surface reaction Pt(CH₂CHCH₂)₂_ads → Pt(CH₂CHCH₂)(CH₂CCH₂)_ads + H_ads on single-crystal Pt(111) by rev-vdW-DF2 => d(C–H) at the transition state for the bond being cleaved 1.62 Å, magnitude of the TS imaginary frequency with the slab atoms held fixed 790 cm-1, net atomic Bader charges summed over the adsorbate in the transition state 0.20 e, zero-point energy correction to the forward activation energy -0.17 eV
reaction Mo(CH2CHCH2)Cp(CO)2* → Mo(CH2CCH2)Cp(CO)2* + H* on Mo(321) precovered with 1.8 (Cp) per nm², 1.67 nm² surface supercell by rev-vdW-DF2 => d(C–H) at the transition state for the bond being cleaved 1.60 Å, magnitude of the TS imaginary frequency with the slab atoms held fixed 891 cm-1, net atomic Bader charges summed over the adsorbate in the transition state -3.17 e, zero-point energy correction to the forward activation energy -0.14 eV
CH₃CH(CH₃)OH(ads) → CH₃C(CH₃)OH(ads) + H(ads) on MeCp-covered Ru(0001) (1.9 MeCp/nm²), 1.59 nm² surface supercell by rev-vdW-DF2 => d(C–H) at the transition state for the bond being cleaved 1.48 Å, magnitude of the TS imaginary frequency with the slab atoms held fixed 842 cm-1, net atomic Bader charges summed over the adsorbate in the transition state -0.14 e, zero-point energy correction to the forward activation energy -0.17 eV
the reaction cyclo[CH2CH2CH2CH2CH2CH2]* → cyclo[CH2CH2CH2CH2CH2CH]* + H* on Al/Ru-terminated RuAl(110) by rev-vdW-DF2 => d(C–H) at the transition state for the bond being cleaved 1.64 Å, magnitude of the TS imaginary frequency with the slab atoms held fixed 886 cm-1, net atomic Bader charges summed over the adsorbate in the transition state -0.22 e, zero-point energy correction to the forward activation energy -0.15 eV
reaction Ni(CH3CH(CH2)CH3)Cl* → Ni(CH3C(CH2)CH3)Cl* + H* on Al-terminated Ni2Al3(10-11) by rev-vdW-DF2 (remark: the barrier may be too low, as DFT didn't follow the whole path) => d(C–H) at the transition state for the bond being cleaved 1.52 Å, magnitude of the TS imaginary frequency with the slab atoms held fixed 762 cm-1, net atomic Bader charges summed over the adsorbate in the transition state -2.52 e, zero-point energy correction to the forward activation energy -0.08 eV
the reaction Co(Me-amd)2* → Co(CH3NC(CH3)NCH2)(Me-amd)* + H* on Co/Si-terminated CoSi(100) precovered with 2.6 Me-amd per nm², 1.56 nm² cell, Me-amd: N,N'-dimethylacetamidinate by rev-vdW-DF2 (remark: the surface itself rearranges; the layer rearranges into a higher form than its reference, and a lower one may exist) => d(C–H) at the transition state for the bond being cleaved 1.59 Å, magnitude of the TS imaginary frequency with the slab atoms held fixed 810 cm-1, net atomic Bader charges summed over the adsorbate in the transition state -1.36 e, zero-point energy correction to the forward activation energy -0.25 eV
reaction cyclo[CCHCHCHCH]* → cyclo[CCCHCHCH]* + H* on Si/Ti-terminated C54-TiSi₂(131) (axes a < b < c) by rev-vdW-DF2 => d(C–H) at the transition state for the bond being cleaved 1.44 Å, magnitude of the TS imaginary frequency with the slab atoms held fixed 1091 cm-1, net atomic Bader charges summed over the adsorbate in the transition state -1.81 e, zero-point energy correction to the forward activation energy -0.19 eV
cyclo[CCH(O)CH₂CH₂CCHCH₂CH₂]* + O* → cyclo[CCH(O)CH₂CH₂CCHCHCH₂]* + OH* on Rh(100) by rev-vdW-DF2 (remark: a lower path, on which other bonds change too, may exist) => d(C–H) at the transition state for the bond being cleaved 1.31 Å, transition-state H–O distance for the bond being formed 1.38 Å, magnitude of the TS imaginary frequency with the slab atoms held fixed 1256 cm-1, net atomic Bader charges summed over the adsorbate in the transition state -1.27 e, zero-point energy correction to the forward activation energy -0.13 eV
surface reaction CH₃C(CH₂)CH₃_ads → CH₃C(CH)CH₃_ads + H_ads on tetragonal MoSi₂(110) terminated by both Mo and Si atoms by rev-vdW-DF2 => d(C–H) at the transition state for the bond being cleaved 1.75 Å, magnitude of the TS imaginary frequency with the slab atoms held fixed 812 cm-1, net atomic Bader charges summed over the adsorbate in the transition state -1.54 e, zero-point energy correction to the forward activation energy -0.14 eV
cyclo[C(CH₂)CHCHCHCH]* → cyclo[C(CH)CHCHCHCH]* + H* on Ir(100) by rev-vdW-DF2 => d(C–H) at the transition state for the bond being cleaved 1.53 Å, magnitude of the TS imaginary frequency with the slab atoms held fixed 819 cm-1, net atomic Bader charges summed over the adsorbate in the transition state -0.34 e, zero-point energy correction to the forward activation energy -0.19 eV
the reaction Co(CH2CHCH2)(CO)3* → Co(CH2CHCH)(CO)3* + H* on Si-terminated CoSi2(111) precovered with 2.7 N(CH3)2 per nm², 1.49 nm² cell by rev-vdW-DF2 => d(C–H) at the transition state for the bond being cleaved 1.60 Å, magnitude of the TS imaginary frequency with the slab atoms held fixed 764 cm-1, net atomic Bader charges summed over the adsorbate in the transition state -1.30 e, zero-point energy correction to the forward activation energy -0.16 eV
the reaction Ni(dmap)2* → Ni(CH3N(CH3)CH2C(CH3)O)(dmap)* + H* on Al/Ni-terminated NiAl(110) precovered with 2.4 CH3 per nm², 1.64 nm² cell, dmap: 1-dimethylamino-2-propoxide by rev-vdW-DF2 => d(C–H) at the transition state for the bond being cleaved 1.69 Å, magnitude of the TS imaginary frequency with the slab atoms held fixed 832 cm-1, net atomic Bader charges summed over the adsorbate in the transition state -1.07 e, zero-point energy correction to the forward activation energy -0.19 eV